First-principles data

We ran r²SCAN+rVV10 on the etch step (*O)Si(CH3)3 + HCl(g) + H2O(g) → (*O)SiCl(CH3)2 + CH4(g) + H2O(g) (HCl replacing CH3, with H2O as the proton's relay) on α-cristobalite SiO2(101) with 2.4 OSiMe3 and 2.4 OH per nm² (1.63 nm² cell) and found that its Si-Cl separation at the saddle point (bond formed in the reaction) is 3.53 Å, its O-H separation at the saddle point (bond formed in the reaction) is 1.03 Å, its C-H separation at the saddle point (bond formed in the reaction) is 1.24 Å, its interatomic Cl-H distance in the activated complex (bond cleaved by the reaction) is 1.84 Å, its interatomic O-H distance in the activated complex (bond cleaved by the reaction) is 1.50 Å and its interatomic Si-C distance in the activated complex (bond cleaved by the reaction) is 2.00 Å. We ran RPBE on a single Cu adatom on W(110) with Al in a quarter of its top layer (remark: the same calculation in r2SCAN+rVV10 missed its lab check on metal adatoms; the added element's arrangement is assumed) and found that its adsorption energy relative to the free atom (negative = bound) is -3.041 eV. We ran scalar-relativistic LDA on the technetium–antimony neutral-atom pair in isolation (lowest-lying state found, measured from the free-atom dissociation limit) (remark: not checked against measurements) and found that its interaction energy at a separation of 1.4 Å is 43.87 eV, its interaction energy at a separation of 1.5 Å is 27.85 eV, its interaction energy at a separation of 1.6 Å is 16.61 eV, its interaction energy at a separation of 1.8 Å is 3.823 eV, its interaction energy at a separation of 2 Å is -1.596 eV and its interaction energy at a separation of 2.2 Å is -3.433 eV. When the reaction Al(CH2CHCH2)I* → Al(CH2CHCH2)* + I* on Al/Rh-terminated RhAl(110) is calculated with RPBE//rev-vdW-DF2 (remark: DFT didn't follow the whole path), the reaction barrier measured from the adsorbed reactant is 0.03 eV. We ran RPBE-D3//r²SCAN+rVV10 on atomic F adsorbed on GaN(0001), with NH2 on three in four of the top Ga atoms and NH3 on the rest (coverage 0.95 per nm², reacted: HF (with H from the surface, unbound)) (remark: not checked against measurements; the slab has an unscreened polarization field; other products may be lower) and found that its reactive adsorption energy from the gas (negative if exothermic) is -2.08 eV. When Al on Cu's site paired with one Cu vacancy in trigonal Cu2Al3 (space group #164) is calculated with RPBE (remark: the same calculation in r2SCAN missed its lab check on diffusion in compounds), the defect formation energy (effective), E_f^eff, for the on-stoichiometry crystal at 300 °C is 1.16 eV. We ran HISS on an oxygen vacancy (V_O) in the vicinity of the β-Ga2O3(-201)/amorphous Al2O3 interface (1.0 Å into the amorphous Al2O3 from interface 2, at a site bonded to 3 Al, Fermi level at the VBM of β-Ga2O3, against O2 molecules) (remark: one site in one model; not checked against measurements) and found that its formation energy (q = +1) is 2.21 eV and its formation energy (q = 0) is 6.99 eV. We ran RPBE//rev-vdW-DF2 on *CH3NHC → *CH3NC + *H over Rh(111) and found that its reaction barrier measured from the adsorbed reactant is 1.45 eV. We ran DFT (r2SCAN) on an O atom (bonded to 4 In; 3.02 Å from the defect) at an O vacancy holding one H (charge -1; as H on metal; the missing O was bonded to 3 In; nearest metals In at 2.1 Å, In at 2.2 Å, In at 2.3 Å, In at 2.6 Å and In at 3.6 Å) in amorphous oxide with a metal composition of In:Ga:Zn = 10:1:1 (remark: such values missed their lab check; a learned potential made the glass; it may ionize in a larger cell; metals trap two of the electrons, and in HSE06 such forms are almost never as stable as charge +1) and found that its C_Q (e²qQ/h) of ¹⁷O is 1.98 MHz and its quadrupolar asymmetry parameter η_Q is 0.64. When [Hf(C2H3O2)(OH)(H2O)4]²⁺ in aqueous solution (pentagonal bipyramidal, singlet, ligand bound by 2 carboxyl O; ligand, in any protonation state: acetate) is calculated with B3LYP-D4/C-PCM with no outer waters, the shortest Hf–O(carboxyl) bond length is 2.217 Å, the d_max(Hf–O_carboxyl) is 2.222 Å, the bond distance between hafnium and the hydroxyl oxygen is 1.909 Å, the shortest Hf–O_w bond distance is 2.217 Å and the greatest hafnium–oxygen bond length to an aqua ligand is 2.250 Å. We ran DFT-PBEsol on barium-doped HfO2 in the polar Pca2_1 phase, Ba on 3.12% of cation sites with compensating V_O on 1.56% of O sites (film orientation (001), biaxial strain +2%, alloy model: one Hf31BaO63 SQS, domain state: single, tensor axes: 1 = long axis, 3 = P direction from the fluorite reference) (remark: not checked against measurements) and found that its e33 is -2.05 C/m², its e31 is -3.11 C/m², its e32 is -2.04 C/m², its e15 is -0.65 C/m² and its e24 is 0.35 C/m². We ran detailed balance with unit sticking on optB88-vdW//rev-vdW-DF2 on AlHCl2(ads) on RuAl(100) with Al termination (remark: the same calculation in rev-vdW-DF2 missed its lab check on binding energies) and found that its log10 of the thermal desorption rate constant k_des in s⁻¹ at 200 °C is -8.5, its log10 of the thermal desorption rate constant k_des in s⁻¹ at 300 °C is -4.0 and its log10 of the thermal desorption rate constant k_des in s⁻¹ at 400 °C is -0.9. We ran DD-r²SCAN on the vacancy–tungsten complex (VGa–WIn) in monoclinic indium gallium zinc oxide (space group #10) (ordered cation arrangement, most stable geometry at each charge q) (remark: not checked against measurements) and found that its defect relaxation volume in charge state +1 at E_F = E_VBM is 2.5 Å³ and its defect relaxation volume in charge state +1 at E_F = E_CBM is 6.2 Å³. We ran ωB97M-V//ωB97X-D3(BJ) on the gas-phase dissociative ionization e⁻ + GeH2(NMe2)2 → GeH(NMe2)2 + H⁺ + 2 e⁻ (remark: not checked against measurements) and found that its minimum energy thermochemically required for the reaction at 0 K is 16.85 eV. When the reaction MoO2(acac)* → MoO(acac)* + O* on Mo(110) (acac: acetylacetonate) is calculated with rev-vdW-DF2 (remark: this method puts whole depositions too far uphill), the ΔE of reaction with adsorbates at infinite separation is -0.91 eV. When SrTiO3 (perovskite, 8 f.u. cell, 4 Ca in place of Sr) (one quasi-random cell, (001) film at +2% biaxial strain, space group Pm, pseudocubic axes a ≤ b, single domain at 0 K and fixed strain) is calculated with DFT-PBEsol (remark: the same calculation in r2SCAN+rVV10 missed its lab check; the perovskite cell's tilts and polarity may come from its cation order; for one orientation of the dopants; the cell is polar, so this may be a frozen ferroelectric's response; omits the quantum motion that keeps real SrTiO3 non-polar), the Tr(ε_static)/3 is 55.4, the through-thickness static relative permittivity is 64.0, the static ε_r (E ∥ a) is 33.6, the zero-frequency dielectric constant for E ∥ b is 68.6 and the zero-frequency relative permittivity for E ∥ c is 64.0. We ran ωB97M-V/SMD//B3LYP-D4 on the aqueous cleavage of the Si-N bond of Si(OH)3-NHSiH3 (a cluster model of silicon nitride) by OH⁻ (3 further explicit waters, etchant at 1 mol/L, associative path) (remark: this method missed its lab check) and found that its electronic energy of the entrance-channel complex relative to the separated-reactant asymptote is -85.7 kJ mol⁻¹, its electronic energy of transition state 1 (silicon–oxygen bond formation) referenced to the infinitely separated reactants is -36.6 kJ mol⁻¹, its relative electronic energy of the first intermediate (adduct, separated reactants = 0) is -71.1 kJ mol⁻¹, its electronic energy of TS2 (H transfer) relative to the separated reactants is -33.1 kJ mol⁻¹, its electronic energy change on forming the second intermediate (an adduct) from the isolated reactants is -51.3 kJ mol⁻¹ and its TS3 electronic energy (Si-N bond breaks, vs. free reactants) is -46.8 kJ mol⁻¹. When interstitial Mo in wurtzite AlN (space group P63mc) (in the lowest form on its migration path) is calculated with DFT-PBEsol (remark: the supercell may bias an open shell's anisotropy; not checked against measurements), the min eig(P_ij), elastic dipole tensor, q = +2, E_F − E_VBM = 0 (positive for expansion) is 11.0 eV, the second-largest principal value of the elastic dipole tensor P_ij at q = +2 with the Fermi level at the valence band edge (positive sign for expansion) is 19.6 eV and the P_1 in the +2 charge state for E_F = E_v (elastic dipole principal values ordered P_1 ≥ P_2 ≥ P_3, positive for dilatation of the crystal) is 25.3 eV. When a Si vacancy near the pseudomorphic Si0.75Ge0.25/Si(001) interface (distance from interface 1 into Si0.75Ge0.25 = 4.8 Å, 4 bonds to Si) is calculated with DFT (r2SCAN) (remark: one site in one model; one charge is only metastable; the defect moves or rebonds away from this site; includes a wider rearrangement of the stack; the same calculation in HSE06 missed its lab check), the thermodynamic charge transition level ε(+2/0) referenced to the Si0.75Ge0.25 valence band maximum is -0.26 eV and the thermodynamic charge transition level ε(+1/0) referenced to the Si0.75Ge0.25 valence band maximum is -0.26 eV. When a 5-layer stack of BN in Ab Bc Ab Ba Ab stacking (bottom-up stacking notation, uppercase anions) is calculated with r²SCAN+rVV10 (remark: not checked against measurements), the layer-layer binding energy per vdW interface is 21.45 meV/Å², the electrostatic potential jump from the vacuum below to the vacuum above is -5.1 mV and the perpendicular 2D polarization P_⊥ (positive from bottom to top) is -0.045 pC/m. When Ti-doped antipolar orthorhombic Pbca ZrO2 with 6.25% of the cation sites occupied by Ti (Zr30Ti2O64 SQS supercell, one configuration, matched to the polar phase's (001) plane at -3% biaxial strain, own lowest-energy orientation) is calculated with DFT (LDA) (remark: not checked against measurements), the shortest pseudocubic lattice parameter is 4.845 Å, the b_pc (a_pc ≤ b_pc ≤ c_pc) is 5.045 Å and the largest pseudocubic lattice parameter is 5.235 Å. We ran r²SCAN+rVV10 on the reaction Si-N + H2 → Si-H + H-N of one molecule with one Si-N bond in Si-rich a-SiN:H with 13 at.% H (Si52N56H16 model) (one representative bond, d(Si–N) = 1.71 Å, forming ∠Si–N–Si = 105° and 117°, attacked Si bound to 4 N, leaving N to 3 Si) (remark: this method missed its lab check on reaction energies; the glass is a bond-switching model; the attacked bond doesn't fully break) and found that its ΔE_rxn (vs. free molecule + empty glass, negative = favourable) is 1.12 eV. When the aqueous protolysis reaction [Cr(NH3)2(H2O)4]³⁺ ⇄ [Cr(NH3)2(OH)(H2O)3]²⁺ + H⁺ is calculated with LC-ωPBE-D3(BJ)/SMD//B3LYP-D4 with no outer waters and a literature proton hydration energy (remark: the same calculation in ωB97M-V/SMD missed its lab check; the method's mean absolute error on like measurements is 4.1 log units), the pKa (25 °C) is -1.1. When the gas-phase dissociative ionization e⁻ + AlMe2(OPh) → AlMe(OPh)⁺ (rearranged) + CH3 + 2 e⁻ is calculated with ωB97M-V//ωB97X-D3(BJ) (remark: not checked against measurements), the minimum energy thermochemically required for the reaction at 0 K is 9.86 eV. We ran DFT (r2SCAN) on interstitial vanadium (V, which isn't a vacancy) in 4H-SiC (space group P63mc) (in the lowest form on its migration path) (remark: not checked against measurements) and found that its defect relaxation volume in charge state +2 at E_F = E_VBM is 10.5 Å³ and its defect relaxation volume in charge state +2 at E_F = E_CBM is 11.3 Å³. When an isolated pair of neutral B and C atoms (lowest electronic state found, relative to the separate atoms) is calculated with scalar-relativistic r²SCAN (remark: not checked against measurements), the interaction energy at a separation of 0.25 Å is 504.7 eV, the interaction energy at a separation of 0.3 Å is 335.9 eV, the interaction energy at a separation of 0.35 Å is 233.0 eV, the interaction energy at a separation of 0.4 Å is 167.8 eV, the interaction energy at a separation of 0.45 Å is 125.0 eV and the interaction energy at a separation of 0.5 Å is 95.68 eV. We ran PBE0-D3(BJ)//ωB97X-D3(BJ) on the gas-phase dissociative electron attachment e⁻ + 2-C5F8 → C2F5⁻ + CF3CC (parent molecule: octafluoro-2-pentyne) (remark: not checked against measurements) and found that its minimum energy thermochemically required for the reaction at 0 K is 3.53 eV. When the gas-phase reaction Bi(NEt2)3 + NH3 → Bi(NH2)(NEt2)2 + HNEt2 is calculated with r²SCAN-D4//PBE0-D3(BJ) (remark: not checked against measurements; the barrier from the reactants' complex may be much higher), the ΔH‡ (298 K), one step, relative to separated reactants is 39.5 kJ mol⁻¹. We ran HSE06 at r²SCAN's lattice on the oxygen–hydrogen complex (O_i–H_i) in m-hafnium dioxide (charge state +1, 3-fold coordinated O site, C1 symmetry) and found that its H–O bond length at the defect is 0.972 Å, its H···O distance from the defect H atom to the nearest acceptor it points toward is 1.865 Å and its d(O–O) at the defect is 1.457 Å. We ran RPBE on D011 Al3Ni (remark: not checked against measurements) and found that its Sharvin conductance per unit area through the (001) plane is 0.482 ×10¹⁵ S/m², its Sharvin conductance per unit area through the (100) plane is 0.430 ×10¹⁵ S/m², its Sharvin conductance per unit area through the (010) plane is 0.555 ×10¹⁵ S/m², its Sharvin conductance per unit area through the (110) plane is 0.493 ×10¹⁵ S/m², its Sharvin conductance per unit area through the (101) plane is 0.466 ×10¹⁵ S/m² and its Sharvin conductance per unit area through the (011) plane is 0.499 ×10¹⁵ S/m². We ran HSE06 on r²SCAN+rVV10 geometries on Si in place of Al at the 180° domain wall on (21-30) in wurtzite AlN (an IDB* with a kink every 2½ cells, whose step moves those kinks, at +4% biaxial strain across the polar axis, charge +1, one defect per 83 Å² of wall) (remark: not checked against measurements; uncorrected for its images' field, which can attract the wall) and found that its barrier to the wall stepping through the defect in the more favourable direction is 1.238 eV, its activation energy for the domain wall to step through the defect (harder direction) is 1.239 eV, its ΔE_barrier for the DW to pass the defect, overall, easier direction is 1.290 eV and its maximum cumulative energy rise as the domain wall passes the defect, harder direction is 1.341 eV. When the aqueous equilibrium [MoO2(H2PO4)(OH)(H2O)2] ⇌ [MoO2(HPO4)(OH)(H2O)2]⁻ + H⁺ (ligand, in any protonation state: phosphate) is calculated with r²SCAN-D4/SMD//B3LYP-D4 with 12 explicit outer waters (remark: the same calculation in ωB97M-V/SMD missed its lab check; the method's mean absolute error on like measurements is 2.6 log units), the pKa (25 °C) is -0.8.